Computed values

1. amorphous In-Ga-Zn oxide (In:Ga:Zn = 1:3:6), O atom (neighbours Ga at 1.83 Å (which has 4 O), Zn at 2.03 Å (4 O), In at 2.10 Å (6 O)), defect-free, quenched sample 7, 1 eV broadening, energy scale calibrated to ZnO's measured peak: LAK with a full core hole on r²SCAN geometries (remark: not checked against measurements; a learned potential made the glass) cross section at the 1st of 3 maxima in the O K-edge NEXAFS spectrum 1.19 Mb, X-ray absorption cross-section σ at the 2nd of 3 O K-edge peaks 0.97 Mb, O K-edge absorption cross section at the 3rd of 3 peaks 0.37 Mb
2. free-standing (111) slab of nonpolar orthorhombic (Pbcn) Hf0.5Zr0.5O2 with 5 cation layers, indices defined for lattice constants 4.9, 5.7, 5.2 Å, hafnium and zirconium occupying alternate planes, double-sided adsorption with 2 H2O per side in a 48 Å² cell: r²SCAN on r²SCAN+rVV10 geometries (remark: the same calculation in r2SCAN+rVV10 missed its lab check; the bare film is only metastable; it may have no barrier to the lower form; only metastable) adsorption energy per H2O relative to the bare film (negative if favorable) -1.759 eV
3. indium gallium oxide (amorphous, 1 In per 1 Ga), Ga atom (bonded to 4 O; 3.65 Å from the defect) at two interstitial H from a split H2 (charge 0; as one H on metal and a hydroxyl; the metals nearest to either H are In at 1.8 Å, Ga at 2.3 Å, In at 2.7 Å, In at 2.7 Å and In at 2.8 Å): HSE06 on r²SCAN geometries (remark: such values missed their lab check; a learned potential made the glass) ⁷¹Ga quadrupole coupling C_Q (eQV_zz/h) -18.2 MHz
4. trigonal Ni2Al3 (space group P-3m1), dissolved Hf, chemical potentials bounded by the elemental phases or spontaneous vacancy formation, competing compounds not considered: RPBE on r²SCAN geometries (remark: the same calculation in r2SCAN missed its lab check; may not be converged with the cell's size; this route is in doubt) Q (V_Ni mechanism, equilibrium, Ni-rich, from the most stable site) 6.21 eV, equilibrium activation energy Q for diffusion via Ni vacancies in the Al-rich limit, measured from its lowest-energy site 2.24 eV
5. Hf0.5Zr0.5O2:Ce (12.5 cat%) in the monoclinic P21/c phase, lattice-matched to the polar phase's (001) plane under 0% biaxial strain, own minimum-energy orientation, cation disorder from a single Hf14Zr14Ce4O64 SQS: DFT (LDA) (remark: not checked against measurements) ΔE vs. polar Pca21 film -8.6 meV per formula unit
6. indium zinc oxide (amorphous, 5 In per 1 Zn), Zn atom (neighbours O at 1.96, 2.05, 2.12 and 2.30 Å; H at 1.74 Å; nearest metal Zn at 2.82 Å; 1.74 Å from the defect) at an O vacancy holding one H (charge +1; as H on metal; the missing O was bonded to 2 In and 1 Zn; nearest metals Zn at 1.9 Å, In at 2.2 Å, In at 2.5 Å, Zn at 3.2 Å and In at 3.2 Å): LAK ΔSCF on r²SCAN geometries (remark: not checked against measurements; a learned potential made the glass; without the cell's charged background, about 0.2 eV higher per unit of positive charge) Zn 2p binding energy relative to the average for zinc in the defect-free film 0.49 eV
7. single Si vacancy in the near-interface region of Si3N4 on (111)-oriented Si, 3.7 Å into Si from interface 1, 4-fold Si-coordinated site: DFT-HSE06 (remark: one site in one model; the defect moves or rebonds away from this site) net spin magnetic moment in charge state -1 1 μB, minimum silicon–silicon separation across the vacancy in the -1 charge state 3.35 Å, Hirshfeld spin moment of the Si atom carrying the most spin, charge state -1 0.25 μB
8. ZnO in the flat-layer P6_3/mmc-type hexagonal structure (planarity imposed), cation sites 12.5% occupied by Y and 6.25% vacant for charge neutrality, σ = 0, single SQS configuration, Zn39Y6O48: HSE06 on r²SCAN+rVV10 geometries (remark: not checked against measurements) ΔE relative to wurtzite 132.3 meV per formula unit